Computed values

WC predicts that a neutral N interstitial in Sc2In3AlN6 in Cm (24-atom cell) (remark: doubtful: the moment doesn't fit the electron count, so bands are partly filled on this k-mesh) has a net spin magnetization integrated over the cell of 0.875 μ_B and a largest on-site spin moment of 0.297 μ_B.

HSE12s gives a neutral O interstitial in RbCoO6I in P312 (27-atom cell) a net spin magnetization integrated over the cell of 3 μ_B and a largest on-site spin moment of 1.139 μ_B.

WC gives a neutral missing boron atom (V_B) in AlBN2 in P-4m2, tetragonal (32-site supercell) (remark: doubtful: the cell, or its vacuum, may be too small for this result) a net spin magnetization integrated over the cell of 0.500 μ_B and a largest on-site spin moment of 0.228 μ_B.

r2SCAN+rVV10 gives a tellurium dopant on an arsenic site (Te_As) in PdBaAsO5 in C2/c, monoclinic (1 out of 4) (remark: doubtful) a net spin magnetization integrated over the cell of 0.000 μ_B and a largest on-site spin moment of 0.000 μ_B.

r2SCAN predicts that a phosphorus dopant on an oxygen site (P_O) in TiCdNa2O4 in I-4, tetragonal (1 out of 16) has a net spin magnetization integrated over the cell of 1 μ_B and a largest on-site spin moment of 0.487 μ_B.

r2SCAN gives a scandium dopant on a zirconium site (Sc_Zr) (site 1 of 2) in ordered Hf0.25Zr0.75O2 in C222, orthorhombic (1 out of 12) a net spin magnetization integrated over the cell of 0.999 μ_B and a largest on-site spin moment of 0.105 μ_B.

HSE06 gives a carbon dopant on a phosphorus site (C_P) in Al2Ga4N5P in Cm, monoclinic (1 out of 6) (remark: doubtful: the k-mesh, or the interpolation on it, may be too coarse) a net spin magnetization integrated over the cell of 1 μ_B and a largest on-site spin moment of 0.163 μ_B.

r2SCAN+rVV10 predicts that a neutral chlorine interstitial (Cl_i) in ilmenite-type MnNaCl3 (30-site supercell) has a net spin magnetization integrated over the cell of 29 μ_B and a largest on-site spin moment of 4.551 μ_B.

r2SCAN+D3(BJ)-ATM predicts that a niobium dopant on a magnesium site (Nb_Mg) in Al2MgO4 in Cmcm, orthorhombic (1 out of 10) has a net spin magnetization integrated over the cell of 1 μ_B and a largest on-site spin moment of 0.593 μ_B.

LDA+U predicts that a titanium dopant on an yttrium site (Ti_Y) (5-fold site) in Sc2Y2La2O9 in Cm, monoclinic (1 out of 4) has a net spin magnetization integrated over the cell of 1 μ_B and a largest on-site spin moment of 0.124 μ_B.

HSE06 predicts that a neutral H interstitial in TiTa3O6 in R-3 (40-atom cell) (remark: doubtful: the k-mesh, or the interpolation on it, may be too coarse) has a net spin magnetization integrated over the cell of 0.500 μ_B and a largest on-site spin moment of 0.215 μ_B.

TASK gives a hafnium dopant on a tantalum site (Hf_Ta) in TaVO4 in I4_1md, tetragonal (1 out of 6) a net spin magnetization integrated over the cell of 11 μ_B and a largest on-site spin moment of 1.984 μ_B.

r2SCAN gives N substituting for O in Ni2SiO4 in Fd-3m (1 in 16) a net spin magnetization integrated over the cell of 15 μ_B and a largest on-site spin moment of 1.680 μ_B.

PBEsol predicts that a neutral missing palladium atom (V_Pd) (site 3 of 4) in Ga2Pd9Mn in P4/mmm, tetragonal (48-site supercell) (remark: not the ground state; doubtful) has a net spin magnetization integrated over the cell of 15.77 μ_B.

r2SCAN gives a titanium dopant on a zirconium site (Ti_Zr) in MoZrO4 in I4_1/amd, tetragonal (1 out of 4) a net spin magnetization integrated over the cell of 8 μ_B and a largest on-site spin moment of 1.423 μ_B.

r2SCAN predicts that a neutral tellurium antisite on the antimony site (Te_Sb) (site 3 of 3) in a sheet of ScSbSe2Te (30-site supercell) (remark: doubtful) has a net spin magnetization integrated over the cell of 0.333 μ_B and a largest on-site spin moment of 0.107 μ_B.